Relaxed structures from a DFT study of interstitial H near the interface of GeO2 on Ge(110)

They can include metastable forms and reference structures, such as a clean host or a free molecule. Learned potentials proposed many of the starting structures, and made any amorphous part.

A periodic cell (Ge127H5O71, charge -1), relaxed in r2SCAN:
203
Lattice="11.3532 0 0 0 12.0419 0 -0.2367 0.3268 27.2834" pbc="T T T"
Ge 2.779 2.116 0.693
Ge 8.467 6.125 0.71
Ge 1.34 0.145 0.848
Ge 2.626 6.172 0.774
Ge 2.664 10.082 0.809
Ge 8.407 10.126 0.766
Ge 7.066 0.116 0.897
Ge 8.614 1.957 0.917
Ge 7.232 3.991 0.862
Ge 1.325 4.08 0.884
Ge 1.188 8.14 1.037
Ge 7.063 8.113 0.953
Ge 4.247 2.125 2.715
Ge 4.242 6.124 2.729
Ge 5.573 0.068 2.82
Ge 5.707 4.106 2.813
Ge 9.879 6.091 2.791
Ge 4.167 10.092 2.823
Ge 9.82 10.153 2.811
Ge 11.307 0.078 2.876
Ge 9.942 2.09 2.918
Ge 11.315 4.099 2.914
Ge 5.683 8.123 2.931
Ge 11.219 8.138 3.04
Ge 1.367 0.103 4.844
Ge 7.01 0.081 4.834
Ge 2.792 2.112 4.752
Ge 2.824 6.081 4.809
Ge 8.495 6.089 4.841
Ge 8.444 2.088 4.864
Ge 1.378 4.109 4.868
Ge 7.041 4.11 4.875
Ge 1.408 8.108 4.927
Ge 7.13 8.113 4.913
Ge 2.772 10.16 4.865
Ge 8.475 10.151 4.853
Ge 4.904 8.095 5.857
Ge 4.205 2.093 6.795
Ge -0.035 0.097 6.869
Ge 5.617 0.096 6.852
Ge 9.889 2.093 6.863
Ge -0.035 4.096 6.879
Ge 5.638 4.079 6.884
Ge 4.193 6.035 6.883
Ge 9.902 6.098 6.875
Ge -0.037 8.106 6.901
Ge 9.905 10.125 6.855
Ge 4.183 10.163 6.878
H 6.132 8.077 7.951
Ge 2.783 2.1 8.818
Ge 7.073 12.129 8.826
Ge 8.493 2.092 8.873
Ge 1.363 4.109 8.905
Ge 7.077 4.093 8.88
Ge 2.797 6.094 8.892
Ge 8.517 6.087 8.926
Ge 1.377 8.097 8.902
Ge 2.785 10.119 8.877
Ge 8.502 10.125 8.88
Ge 1.37 12.129 8.887
Ge 7.148 8.097 9.11
Ge 4.22 2.09 10.806
Ge 4.253 10.092 10.84
Ge 5.634 12.119 10.799
Ge 9.911 2.118 10.878
Ge -0.034 4.112 10.927
Ge 5.632 4.097 10.855
Ge 4.223 6.098 10.903
Ge -0.014 8.106 10.924
Ge 9.917 10.103 10.874
Ge -0.045 12.129 10.899
Ge 9.881 6.104 10.98
Ge 5.66 8.096 11.066
Ge 7.157 12.126 12.704
Ge 2.802 2.065 12.808
Ge 8.458 2.13 12.833
Ge 1.377 4.069 12.934
Ge 6.947 4.098 12.911
Ge 2.811 6.093 12.917
Ge 1.467 8.136 12.899
Ge 2.922 10.139 12.866
Ge 8.5 10.078 12.87
Ge 1.43 12.081 12.857
Ge 8.385 6.105 12.996
Ge 7.001 8.144 13.148
Ge 5.869 0.246 14.714
Ge 9.867 1.943 14.819
Ge 4.203 2.024 14.804
Ge -0.024 8.069 14.835
Ge -0.045 12.009 14.806
Ge 11.204 4.005 14.887
Ge 5.455 4.133 14.907
Ge 9.913 6.079 14.927
Ge 9.904 10.039 14.855
Ge 4.369 10.36 14.87
Ge 4.149 6.229 14.988
Ge 5.527 8.246 15.234
O 7.032 0.35 16.107
O 3.085 1.625 16.144
O 6.773 3.962 16.105
H 9.017 10.027 16.102
O 3.132 10.68 16.099
O 0.851 4.074 16.368
O 3.011 6.2 16.365
O 0.81 8.133 16.415
O 0.772 11.943 16.39
O 9.094 6.362 16.503
Ge 8.472 1.229 16.685
Ge 2.467 12.148 16.759
O 6.129 8.15 16.924
H 6.338 11.435 17.236
Ge 2.037 7.297 17.306
O 5.624 10.902 17.65
O 11.146 1.922 17.774
Ge 6.926 3.7 17.823
O 9.227 12.061 17.763
Ge 0.255 3.581 17.934
O 8.021 2.366 17.954
O 2.951 8.554 18.09
Ge 9.156 5.824 18.161
Ge 6.103 9.345 18.235
O 10.268 4.537 18.486
O 7.576 5.149 18.543
O 2.74 12.259 18.471
O 5.432 3.202 18.581
O 1.302 6.338 18.568
Ge 10.423 0.721 18.831
O 7.73 9.306 18.886
O 1.557 3.601 19.081
O 9.497 7.133 19.279
O 0.142 11.513 19.411
O 3.839 5.296 19.462
Ge 2.098 5.169 19.609
O 5.09 9.087 19.637
Ge 3.376 8.88 19.753
Ge 1.826 11.706 19.848
Ge 4.8 3.949 20.028
Ge 8.273 8.126 20.046
O 9.898 1.665 20.19
O 6.929 7.09 20.441
O 2.446 10.189 20.427
O 3.137 7.604 20.905
O 3.668 3.064 20.995
O 6.175 4.349 21.017
O 1.939 0.829 21.136
O 1.51 5.401 21.23
O 7.528 0.701 21.311
O 8.78 8.952 21.508
O 4.677 0.488 21.626
Ge 8.999 1.575 21.659
Ge 6.682 5.884 21.652
Ge 3.338 1.583 21.846
Ge 1.967 6.904 21.982
O 8.659 3.206 22.103
O 0.537 7.884 22.171
O 6.281 10.385 22.205
Ge 6.232 12.137 22.312
O 5.324 6.494 22.576
O 8.08 5.725 22.699
Ge 7.705 9.533 22.786
O 10.019 0.968 22.932
O -0.014 10.515 22.984
O 2.864 1.883 23.498
Ge 8.62 4.248 23.486
O 2.678 6.474 23.516
Ge 0.223 8.898 23.554
O 8.53 10.757 23.692
O 7.196 8.26 23.841
Ge 10.102 11.491 23.751
O 6.374 0.79 23.913
Ge 5.71 7.359 24.032
O 10.203 4.511 24.17
O 4.565 3.88 24.329
O 10.124 8.371 24.414
O 4.404 8.428 24.524
O 7.44 3.743 24.679
O 1.561 8.75 24.701
Ge 3.059 3.083 24.759
O 1.758 4.261 24.806
Ge 2.041 7.066 25.021
H 3.966 12.3 24.957
O 0.197 2.143 25.157
Ge 5.932 4.452 25.247
Ge 0.077 3.898 25.257
O 6.092 6.185 25.253
Ge 5.433 12.214 25.28
O 10.516 11.636 25.427
O 0.443 6.379 25.45
O 5.967 10.544 25.518
Ge 10.439 7.442 25.875
Ge 4.747 9.376 25.974
O 3.238 2.296 26.314
Ge 10.862 1.052 26.362
O 9.083 6.501 26.396
O 3.083 6.761 26.381
O 3.38 10.281 26.568
O 5.903 0.992 26.74
O 9.327 1.842 26.744
H 9.074 10.473 26.825
O 5.701 4.069 26.923
O 11.113 4.24 26.954
O 5.454 8.27 27.092
O 10.93 8.53 27.149

A periodic cell (Ge127H5O71, net moment 1 μB), relaxed in r2SCAN:
203
Lattice="11.3532 0 0 0 12.0419 0 -0.2367 0.3268 27.2834" pbc="T T T"
Ge 2.753 2.111 0.677
Ge 8.436 6.121 0.702
Ge 2.589 6.168 0.744
Ge 1.311 0.142 0.835
Ge 7.215 3.982 0.844
Ge 2.626 10.081 0.768
Ge 8.373 10.124 0.761
Ge 7.047 0.121 0.88
Ge 8.608 1.953 0.905
Ge 1.295 4.074 0.87
Ge 1.157 8.139 1.012
Ge 7.029 8.112 0.954
Ge 4.227 2.118 2.692
Ge 4.21 6.096 2.684
Ge 5.563 0.069 2.808
Ge 5.695 4.095 2.796
Ge 9.841 6.103 2.789
Ge 4.139 10.103 2.772
Ge 9.783 10.143 2.809
Ge 11.297 0.059 2.878
Ge 9.94 2.085 2.907
Ge 11.29 4.11 2.904
Ge 5.606 8.114 2.899
Ge 11.191 8.14 3.015
Ge 2.796 2.099 4.743
Ge 2.77 6.069 4.73
Ge 1.365 0.087 4.847
Ge 6.997 0.091 4.819
Ge 8.445 6.1 4.837
Ge 2.746 10.129 4.799
Ge 8.426 10.145 4.85
Ge 8.447 2.089 4.851
Ge 1.359 4.088 4.861
Ge 7.028 4.1 4.855
Ge 1.366 8.097 4.904
Ge 7.036 8.115 4.86
Ge 5.412 8.108 6.641
Ge 5.614 0.09 6.831
Ge 4.198 2.1 6.796
Ge 9.89 2.092 6.85
Ge 4.139 6.06 6.765
Ge 9.888 10.11 6.841
Ge 4.141 10.161 6.794
Ge -0.042 0.085 6.865
Ge -0.042 4.106 6.88
Ge 5.628 4.106 6.856
Ge 9.884 6.11 6.863
Ge -0.041 8.104 6.9
H 6.25 8.088 8.063
Ge 2.785 2.099 8.816
Ge 2.811 6.121 8.845
Ge 2.795 10.105 8.849
Ge 7.071 12.128 8.819
Ge 8.492 2.099 8.857
Ge 1.384 4.119 8.892
Ge 7.067 4.107 8.864
Ge 1.371 8.102 8.902
Ge 8.555 10.163 8.913
Ge 1.379 12.124 8.878
Ge 8.569 6.057 8.958
Ge 7.363 8.107 9.388
Ge 4.228 2.092 10.807
Ge 5.645 4.095 10.85
Ge 4.272 10.099 10.821
Ge 5.649 12.126 10.798
Ge 9.934 2.13 10.858
Ge 0.014 4.114 10.936
Ge 4.242 6.099 10.869
Ge -0.002 8.115 10.936
Ge 9.96 10.133 10.903
Ge -0.001 12.149 10.916
Ge 9.92 6.095 11.007
Ge 5.669 8.101 11.122
Ge 7.175 12.129 12.702
Ge 2.841 2.072 12.829
Ge 8.483 2.131 12.82
Ge 1.416 4.067 12.945
Ge 6.966 4.098 12.908
Ge 2.836 6.099 12.896
Ge 1.492 8.142 12.899
Ge 2.951 10.143 12.862
Ge 8.515 10.081 12.878
Ge 1.47 12.096 12.869
Ge 8.404 6.107 13.004
Ge 7.021 8.146 13.197
Ge 5.888 0.246 14.714
Ge 9.886 1.949 14.811
Ge 4.237 2.029 14.823
Ge -0.001 8.076 14.839
Ge -0.022 12.017 14.807
Ge -0.129 4.008 14.887
Ge 5.477 4.142 14.911
Ge 9.935 6.085 14.936
Ge 9.927 10.046 14.86
Ge 4.399 10.35 14.88
Ge 4.171 6.241 14.977
Ge 5.56 8.239 15.288
O 7.056 0.349 16.096
O 6.8 3.995 16.102
H 9.043 10.032 16.108
O 3.127 10.683 16.066
O 3.116 1.625 16.157
O 2.996 6.198 16.32
O 0.863 4.066 16.368
O 0.835 8.153 16.415
O 0.789 11.966 16.391
O 9.113 6.373 16.505
Ge 8.487 1.237 16.676
Ge 2.486 12.147 16.76
O 6.107 8.119 16.992
H 6.358 11.423 17.231
Ge 2.058 7.298 17.296
O 5.627 10.884 17.604
O 11.132 1.93 17.772
Ge 6.944 3.714 17.819
O 9.229 12.064 17.754
O 8.038 2.378 17.939
Ge 0.258 3.583 17.934
O 2.999 8.533 18.083
Ge 9.169 5.838 18.166
Ge 6.098 9.353 18.266
O 10.286 4.555 18.492
O 7.591 5.157 18.55
O 2.757 12.231 18.473
O 5.447 3.206 18.566
O 1.317 6.337 18.553
Ge 10.418 0.725 18.831
O 7.727 9.334 18.912
O 1.567 3.595 19.073
O 9.498 7.151 19.282
O 0.137 11.516 19.399
O 3.846 5.292 19.451
Ge 2.105 5.164 19.597
O 5.081 9.147 19.672
Ge 3.374 8.882 19.757
Ge 1.819 11.697 19.842
Ge 4.806 3.943 20.014
Ge 8.274 8.137 20.054
O 9.89 1.663 20.193
O 6.92 7.106 20.439
O 2.405 10.167 20.421
O 3.143 7.599 20.904
O 3.679 3.054 20.983
O 6.176 4.352 21.007
O 1.934 0.825 21.126
O 1.51 5.395 21.215
O 7.519 0.692 21.309
O 8.78 8.944 21.528
O 4.664 0.471 21.637
Ge 6.674 5.889 21.639
Ge 8.987 1.57 21.658
Ge 3.332 1.579 21.836
Ge 1.962 6.898 21.966
O 8.642 3.2 22.102
O 0.529 7.875 22.156
O 6.274 10.376 22.218
Ge 6.225 12.127 22.31
O 5.316 6.488 22.575
O 8.067 5.729 22.694
Ge 7.699 9.525 22.798
O 10.002 0.964 22.938
O -0.027 10.509 22.975
O 2.844 1.887 23.485
Ge 8.601 4.25 23.476
O 2.661 6.462 23.507
Ge 0.207 8.889 23.534
O 8.52 10.746 23.712
Ge 10.09 11.483 23.745
O 6.374 0.78 23.914
O 7.184 8.258 23.861
Ge 5.699 7.355 24.028
O 10.181 4.519 24.17
O 4.545 3.878 24.326
O 10.106 8.357 24.392
O 4.391 8.425 24.523
Ge 3.039 3.082 24.747
O 7.425 3.753 24.679
O 1.533 8.735 24.697
O 1.74 4.263 24.817
H 3.956 12.293 24.942
Ge 2.014 7.051 25.006
O 0.182 2.143 25.148
Ge 0.055 3.899 25.248
Ge 5.912 4.455 25.237
O 6.058 6.19 25.267
Ge 5.421 12.21 25.27
O 10.512 11.624 25.423
O 0.42 6.37 25.466
O 5.953 10.542 25.544
Ge 10.412 7.44 25.857
Ge 4.721 9.376 25.967
Ge 10.844 1.047 26.342
O 3.213 2.291 26.306
O 9.046 6.516 26.393
O 3.06 6.753 26.368
O 3.345 10.286 26.538
O 5.877 0.996 26.735
O 9.303 1.824 26.73
H 9.033 10.436 26.815
O 5.684 4.06 26.915
O 11.081 4.227 26.95
O 5.389 8.289 27.133
O 10.892 8.529 27.139

A periodic cell (Ge127H5O71, charge +1), relaxed in r2SCAN:
203
Lattice="11.3532 0 0 0 12.0419 0 -0.2367 0.3268 27.2834" pbc="T T T"
Ge 2.776 2.11 0.668
Ge 8.458 6.128 0.7
Ge 2.61 6.173 0.744
Ge 1.331 0.142 0.83
Ge 7.238 3.989 0.846
Ge 2.644 10.081 0.771
Ge 8.392 10.127 0.766
Ge 7.08 0.131 0.884
Ge 8.641 1.967 0.921
Ge 1.326 4.074 0.862
Ge 1.179 8.14 1.015
Ge 7.052 8.119 1.006
Ge 4.246 2.124 2.684
Ge 4.232 6.098 2.689
Ge 5.584 0.079 2.804
Ge 5.715 4.098 2.796
Ge 9.883 6.097 2.773
Ge 4.171 10.108 2.772
Ge 9.807 10.145 2.808
Ge 11.323 0.06 2.877
Ge 9.982 2.099 2.924
Ge -0.006 4.123 2.91
Ge 5.62 8.11 2.963
Ge 11.218 8.142 3.021
Ge 2.816 2.111 4.734
Ge 7.015 0.088 4.808
Ge 8.466 2.089 4.849
Ge 2.836 6.106 4.762
Ge 8.498 6.069 4.817
Ge 2.749 10.119 4.774
Ge 1.381 0.101 4.857
Ge 1.407 4.117 4.885
Ge 7.043 4.095 4.854
Ge 1.375 8.09 4.926
Ge 7.107 8.089 4.894
Ge 8.457 10.149 4.854
Ge 5.658 0.178 6.84
Ge 4.182 2.126 6.801
Ge 4.186 6.043 6.837
Ge 9.898 10.121 6.844
Ge 3.979 10.45 6.849
Ge -0.042 0.095 6.865
Ge 9.891 2.097 6.852
Ge -0.028 4.101 6.878
Ge 5.652 4.084 6.868
Ge 9.896 6.094 6.862
Ge -0.048 8.104 6.906
Ge 5.899 7.765 6.977
H 4.984 9.142 6.973
Ge 2.774 2.108 8.83
Ge 7.072 12.127 8.843
Ge 1.325 0.12 8.902
Ge 8.499 2.091 8.866
Ge 1.364 4.121 8.898
Ge 7.07 4.087 8.88
Ge 2.799 6.116 8.873
Ge 8.54 6.061 8.931
Ge 1.354 8.097 8.905
Ge 2.722 10.143 8.923
Ge 8.494 10.117 8.863
Ge 7.142 8.067 9.053
Ge 4.211 2.092 10.816
Ge 4.254 10.107 10.835
Ge 5.632 12.131 10.809
Ge 9.904 2.131 10.88
Ge -0.022 4.12 10.931
Ge 5.63 4.092 10.857
Ge 4.213 6.086 10.887
Ge -0.02 8.112 10.94
Ge 9.896 10.098 10.877
Ge -0.072 12.132 10.921
Ge 9.885 6.104 10.999
Ge 5.634 8.089 11.012
Ge 7.156 12.13 12.711
Ge 2.792 2.06 12.815
Ge 8.456 2.135 12.841
Ge 1.376 4.067 12.943
Ge 6.94 4.097 12.918
Ge 2.803 6.092 12.904
Ge 1.467 8.139 12.908
Ge 2.93 10.135 12.872
Ge 8.484 10.074 12.874
Ge 1.425 12.071 12.865
Ge 8.376 6.105 13
Ge 6.982 8.14 13.115
Ge 5.869 0.256 14.724
Ge 9.863 1.946 14.829
Ge 4.192 2.021 14.813
Ge -0.03 8.073 14.846
Ge -0.059 12.006 14.812
Ge 11.198 4.005 14.895
Ge 5.445 4.128 14.917
Ge 9.91 6.082 14.934
Ge 9.89 10.036 14.86
Ge 4.383 10.362 14.889
Ge 4.139 6.222 14.98
Ge 5.513 8.23 15.23
O 7.034 0.364 16.104
O 3.06 1.618 16.133
O 6.768 3.954 16.101
H 8.992 10.025 16.097
O 3.096 10.679 16.057
O 2.968 6.197 16.32
O 0.848 4.066 16.366
O 0.807 8.146 16.417
O 0.755 11.935 16.391
O 9.085 6.37 16.495
Ge 8.471 1.237 16.698
Ge 2.45 12.139 16.76
O 6.126 8.098 16.908
H 6.341 11.402 17.212
Ge 2.03 7.293 17.303
O 5.61 10.832 17.537
O 11.135 1.919 17.763
Ge 6.92 3.707 17.826
O 9.222 12.062 17.764
Ge 0.246 3.576 17.934
O 8.023 2.378 17.957
O 2.976 8.532 18.074
Ge 9.148 5.829 18.157
Ge 6.102 9.31 18.209
O 10.252 4.532 18.464
O 7.561 5.164 18.532
O 2.746 12.239 18.465
O 5.427 3.2 18.576
O 1.295 6.329 18.558
Ge 10.424 0.718 18.834
O 7.729 9.295 18.855
O 1.544 3.595 19.083
O 9.496 7.132 19.276
O 3.831 5.291 19.446
O 0.145 11.51 19.404
Ge 2.091 5.162 19.605
O 5.096 9.1 19.62
Ge 3.384 8.874 19.743
Ge 1.828 11.696 19.847
Ge 4.795 3.95 20.023
Ge 8.273 8.131 20.035
O 9.906 1.666 20.192
O 6.922 7.106 20.444
O 2.441 10.174 20.416
O 3.159 7.6 20.901
O 3.665 3.067 20.996
O 6.171 4.357 21.008
O 1.946 0.82 21.134
O 1.511 5.405 21.226
O 7.539 0.691 21.313
O 8.783 8.963 21.493
O 4.685 0.493 21.635
Ge 6.68 5.889 21.644
Ge 9.004 1.575 21.659
Ge 3.342 1.583 21.841
Ge 1.98 6.907 21.97
O 8.656 3.205 22.104
O 0.555 7.894 22.166
O 6.278 10.38 22.216
Ge 6.24 12.132 22.31
O 5.331 6.489 22.594
O 8.076 5.731 22.697
Ge 7.713 9.531 22.776
O 10.019 0.976 22.943
O 0.004 10.527 22.989
O 2.869 1.885 23.497
Ge 8.619 4.254 23.478
O 2.681 6.473 23.512
Ge 0.239 8.906 23.544
O 8.539 10.747 23.692
Ge 10.103 11.491 23.741
O 6.4 0.767 23.921
O 7.213 8.266 23.85
Ge 5.733 7.362 24.037
O 10.198 4.526 24.178
O 4.566 3.895 24.336
O 10.135 8.373 24.4
O 4.431 8.425 24.561
Ge 3.064 3.088 24.749
O 7.447 3.761 24.689
O 1.559 8.745 24.714
O 1.762 4.267 24.832
Ge 2.038 7.06 25.011
H 3.989 12.278 24.963
O 0.204 2.146 25.155
Ge 0.074 3.902 25.249
Ge 5.937 4.467 25.243
O 6.09 6.204 25.287
Ge 5.457 12.202 25.283
O 10.502 11.629 25.428
O 0.446 6.38 25.484
O 5.991 10.538 25.596
Ge 10.436 7.452 25.86
Ge 4.752 9.374 26.005
Ge 10.859 1.047 26.339
O 3.244 2.291 26.308
O 9.062 6.536 26.395
O 3.086 6.761 26.376
O 3.368 10.29 26.552
O 5.919 1.007 26.739
O 9.33 1.836 26.748
H 9.046 10.415 26.816
O 5.708 4.066 26.922
O 11.103 4.232 26.956
O 5.375 8.317 27.229
O 10.907 8.533 27.156

A periodic cell (Ge127H5O71, charge +1), relaxed in r2SCAN:
203
Lattice="11.3532 0 0 0 12.0419 0 -0.2367 0.3268 27.2834" pbc="T T T"
Ge 2.765 2.111 0.668
Ge 8.446 6.123 0.697
Ge 2.599 6.171 0.74
Ge 1.324 0.142 0.828
Ge 7.228 3.984 0.841
Ge 2.635 10.082 0.767
Ge 8.38 10.128 0.756
Ge 7.063 0.128 0.879
Ge 8.627 1.959 0.912
Ge 1.31 4.075 0.863
Ge 1.168 8.14 1.009
Ge 7.044 8.115 0.98
Ge 4.237 2.121 2.684
Ge 4.222 6.099 2.683
Ge 5.574 0.074 2.803
Ge 5.704 4.097 2.79
Ge 9.86 6.105 2.781
Ge 4.151 10.108 2.774
Ge 9.803 10.148 2.797
Ge 11.322 0.059 2.877
Ge 9.967 2.09 2.914
Ge 11.317 4.12 2.905
Ge 5.613 8.118 2.933
Ge 11.205 8.144 3.013
Ge 2.812 2.102 4.737
Ge 2.789 6.084 4.734
Ge 7.005 0.098 4.812
Ge 8.461 2.091 4.846
Ge 7.034 4.095 4.847
Ge 8.47 6.078 4.831
Ge 2.764 10.122 4.803
Ge 8.451 10.167 4.84
Ge 1.385 0.088 4.854
Ge 1.381 4.095 4.869
Ge 1.373 8.1 4.907
Ge 7.097 8.115 4.878
Ge 5.414 8.114 6.611
Ge 5.632 0.108 6.83
Ge 4.193 2.099 6.797
Ge 9.893 2.094 6.847
Ge 4.149 6.041 6.793
Ge 9.902 10.117 6.829
Ge 4.152 10.184 6.821
Ge -0.034 0.092 6.862
Ge -0.032 4.101 6.878
Ge 5.641 4.092 6.852
Ge 9.901 6.104 6.852
Ge -0.037 8.107 6.9
H 6.139 8.073 8.11
Ge 2.783 2.097 8.821
Ge 7.059 12.143 8.829
Ge 8.496 2.099 8.855
Ge 1.377 4.114 8.893
Ge 7.053 4.09 8.87
Ge 8.55 6.043 8.921
Ge 2.801 6.119 8.857
Ge 1.365 8.101 8.903
Ge 2.784 10.108 8.862
Ge 8.535 10.174 8.876
Ge 1.37 12.126 8.879
Ge 7.303 8.102 9.303
Ge 4.215 2.089 10.813
Ge 4.256 10.11 10.828
Ge 5.641 12.128 10.81
Ge 9.917 2.124 10.864
Ge -0.011 4.115 10.924
Ge 5.635 4.089 10.859
Ge 4.224 6.085 10.877
Ge -0.006 8.112 10.938
Ge 9.931 10.111 10.897
Ge -0.029 12.137 10.905
Ge 9.896 6.104 11.001
Ge 5.632 8.098 11.114
Ge 7.166 12.131 12.712
Ge 2.803 2.066 12.817
Ge 8.474 2.131 12.832
Ge 1.383 4.071 12.941
Ge 6.954 4.093 12.915
Ge 2.814 6.094 12.898
Ge 1.479 8.142 12.908
Ge 2.941 10.139 12.871
Ge 8.502 10.082 12.886
Ge 1.439 12.078 12.867
Ge 8.393 6.099 13.009
Ge 7.011 8.14 13.18
Ge 5.878 0.258 14.723
Ge 9.871 1.949 14.827
Ge 4.204 2.023 14.814
Ge -0.014 8.077 14.848
Ge -0.045 12.015 14.813
Ge 11.208 4.006 14.896
Ge 5.46 4.128 14.915
Ge 9.927 6.085 14.941
Ge 9.91 10.042 14.869
Ge 4.395 10.361 14.893
Ge 4.15 6.22 14.977
Ge 5.519 8.229 15.264
O 3.098 10.685 16.048
O 7.035 0.378 16.108
O 3.086 1.622 16.146
O 6.782 3.966 16.1
H 9.013 10.027 16.107
O 2.971 6.196 16.31
O 0.859 4.059 16.366
O 0.824 8.154 16.418
O 0.768 11.955 16.393
O 9.093 6.381 16.497
Ge 8.477 1.244 16.696
Ge 2.464 12.144 16.762
O 6.111 8.084 16.946
H 6.347 11.4 17.218
Ge 2.044 7.294 17.301
O 5.614 10.823 17.522
O 11.126 1.926 17.766
Ge 6.93 3.715 17.825
O 9.222 12.066 17.762
Ge 0.25 3.58 17.934
O 8.036 2.389 17.955
O 2.998 8.526 18.075
Ge 9.154 5.84 18.159
Ge 6.099 9.314 18.23
O 10.263 4.546 18.463
O 7.57 5.171 18.534
O 2.756 12.23 18.468
O 5.435 3.205 18.569
O 1.304 6.331 18.553
Ge 10.42 0.723 18.836
O 7.727 9.309 18.871
O 1.549 3.595 19.081
O 9.498 7.144 19.277
O 3.835 5.291 19.442
O 0.143 11.514 19.396
Ge 2.095 5.163 19.602
O 5.09 9.127 19.642
Ge 3.38 8.877 19.749
Ge 1.824 11.696 19.846
Ge 4.798 3.949 20.017
Ge 8.274 8.137 20.044
O 9.901 1.665 20.196
O 6.921 7.11 20.444
O 2.422 10.167 20.415
O 3.155 7.598 20.9
O 3.669 3.064 20.988
O 6.173 4.358 21.002
O 1.941 0.822 21.129
O 1.51 5.402 21.221
O 7.531 0.689 21.312
O 8.78 8.964 21.505
O 4.677 0.487 21.632
Ge 6.677 5.891 21.641
Ge 8.996 1.573 21.662
Ge 3.337 1.583 21.838
Ge 1.974 6.904 21.968
O 8.646 3.202 22.104
O 0.547 7.889 22.16
O 6.273 10.379 22.219
Ge 6.232 12.131 22.309
O 5.324 6.488 22.586
O 8.071 5.731 22.695
Ge 7.705 9.53 22.785
O 10.01 0.972 22.945
O -0.01 10.521 22.983
O 2.859 1.887 23.491
Ge 8.61 4.253 23.477
O 2.673 6.469 23.51
Ge 0.226 8.9 23.539
O 8.529 10.746 23.703
Ge 10.096 11.487 23.744
O 6.386 0.773 23.918
O 7.201 8.263 23.854
Ge 5.719 7.36 24.032
O 10.189 4.523 24.175
O 4.556 3.891 24.33
O 10.123 8.365 24.394
O 4.415 8.426 24.547
Ge 3.053 3.087 24.746
O 7.438 3.761 24.688
O 1.547 8.741 24.709
O 1.752 4.267 24.827
Ge 2.028 7.056 25.008
H 3.973 12.278 24.955
O 0.196 2.145 25.153
Ge 0.064 3.901 25.247
Ge 5.925 4.465 25.24
O 6.074 6.201 25.281
Ge 5.44 12.204 25.277
O 10.505 11.625 25.427
O 0.436 6.376 25.481
O 5.976 10.54 25.582
Ge 10.426 7.447 25.857
Ge 4.738 9.375 25.99
Ge 10.852 1.046 26.338
O 3.232 2.294 26.306
O 9.055 6.527 26.394
O 3.076 6.757 26.372
O 3.355 10.288 26.545
O 5.899 1.005 26.736
O 9.319 1.83 26.739
H 9.036 10.42 26.808
O 5.696 4.064 26.919
O 11.091 4.229 26.953
O 5.373 8.308 27.198
O 10.895 8.531 27.151
